First-principles data

At the rev-vdW-DF2//r2SCAN+rVV10 level, the reaction [C5HF6O2]* + Hf(NMe2)4 → NMe2* + [C5HF6O2]Hf(NMe2)3 (Hf(NMe2)4 = tetrakis(dimethylamido)hafnium) at a full inhibitor layer of hexafluoroacetylacetone (enol) (bound by Hhfac + NH2* → C5HO2F6* + NH3; 1.7 per nm²) on amorphous Si3N4 with 4.3 NH2 and 4.3 NH per nm² (1.16 nm² cell) (remark: not checked against measurements; its edge-sharing tetrahedra may be unusually reactive; one patch of a glass that a learned potential made; the slab has a lower form) shows an energy of the transition state with respect to the separated reactants of 1.57 eV, an activation barrier relative to the adsorbed state of 2.15 eV, a ΔE_rxn (separated reactants → adsorbed products) of -1.83 eV and a reaction energy from the separated reactants to the separated products of -0.92 eV.
At the rev-vdW-DF2//r2SCAN+rVV10 level, the reaction [C2H5O]* + HfCp2Me2 → Me* + [C2H5O]Hf(C5H5)2Me (HfCp2Me2 = bis(cyclopentadienyl)dimethylhafnium) at a full inhibitor layer of ethanol (bound by EtOH → C2H5O* + ½ H2; 6.7 per nm²) on bare tungsten(110) (1.48 nm² surface unit cell) (remark: not checked against measurements; a higher saddle may lie on the way; an inhibitor lifts off the surface, over an unknown barrier; includes a rearrangement of the surface; the top may be a constrained point on the way into the layer) shows an energy of the transition state with respect to the separated reactants of 2.08 eV.